| formula | space group | functional | remark | result |
|---|---|---|---|---|
| Li2PaMoO6 | P-1 | r2SCAN | - | Nv at 300 K 1.5e+20 per cm³; separation of the two highest valence bands in the VBM spin channel 2.38 eV; absolute energy difference between the majority- and minority-spin VBMs 2.41 eV |
| La2YS3 | I4/mmm | r2SCAN | - | ε1 at 633 nm -4.1; ε2 at 633 nm 2.2 |
| K2STeTl | P2_1/m | r²SCAN+rVV10 | - | imaginary part of the interband dielectric function at 0.5 eV 0.33; imaginary part of the interband dielectric function at 0.75 eV 1.5; imaginary part of the interband dielectric function at 1 eV 0.01; imaginary part of the interband dielectric function at 1.25 eV 0.03; imaginary part of the interband dielectric function at 1.5 eV 0.46; imaginary part of the interband dielectric function at 2 eV 1.3 |
| As2Mn2O7 | C2/m | r²SCAN+U shifted to the HSE06 gap | - | direct absorption onset at α = 1 μm⁻¹ 4.21 eV; computed energy difference ΔE (absorption onset minus band gap) 0.74 eV; direct absorption onset at α = 10 μm⁻¹ 5.09 eV; direct absorption coefficient at 589 nm 0.00 per μm; ideal PCE at 0.5 μm absorber thickness (direct transitions only) 0.3 % |
| C16H11Cl2NO4 | P-1 | r²SCAN+rVV10 shifted to the HSE06 gap | - | direct absorption onset at α = 1 μm⁻¹ 3.72 eV; computed energy difference ΔE (absorption onset minus band gap) 0.03 eV; direct absorption onset at α = 10 μm⁻¹ 3.80 eV; direct absorption coefficient at 589 nm 0.00 per μm; ideal PCE at 0.5 μm absorber thickness (direct transitions only) 0.5 % |
| Sc2Ta3C4 | C2/m | r2SCAN | metallic, and in good metals electrons carry most of the heat | B/G ratio 1.43; longitudinal wave velocity 6.49 km/s; shear-wave speed cs 3.90 km/s; mean sound velocity vm 4.32 km/s; θD 550 K; κ_min 1.5 W/(m K) |
| Fe2O5Ra2 | P4/mmm | r²SCAN+U shifted to the HSE06 gap | - | computed energy difference ΔE (absorption onset minus band gap) 0.99 eV; direct absorption onset at α = 10 μm⁻¹ 3.71 eV; direct absorption coefficient at 589 nm 0.00 per μm; ideal PCE at 0.5 μm absorber thickness (direct transitions only) 2.4 % |
| petedunnite (CaO6Si2Zn) | - | r2SCAN | - | B/G ratio 1.90; longitudinal wave velocity 7.21 km/s; shear-wave speed cs 4.01 km/s; mean sound velocity vm 4.46 km/s; θD 596 K; κ_min 1.7 W/(m K) |
| C4HF3N2O | P2_1/c | r²SCAN+rVV10 | - | minimum hydrogen–nitrogen bond distance d_min 1.04 angstrom; minimum carbon–oxygen bond distance d_min 1.24 angstrom; minimum carbon–nitrogen bond distance d_min 1.28 angstrom; minimum carbon–fluorine bond distance d_min 1.32 angstrom |
| B2Rh3Yb | P6/mmm | r2SCAN | - | stiffness coefficient c11 365 GPa; stiffness coefficient c12 143 GPa; stiffness coefficient c13 130 GPa; stiffness coefficient c33 404 GPa; stiffness coefficient c44 106 GPa |
| C7H24NNaO5S2 | P-1 | r²SCAN+rVV10 | - | mean Na Bader volume 8.3 Å^3; mean C Bader volume 8.7 Å^3; mean O Bader volume 19.9 Å^3; mean N Bader volume 10.7 Å^3; mean H Bader volume 4.6 Å^3; mean S Bader volume 29.6 Å^3 |
| SbSe2 | P-3m1 | r²SCAN+rVV10 | - | dip position in the reflection spectrum 640 nm; reflectivity at the bottom of the spectral dip 28 % |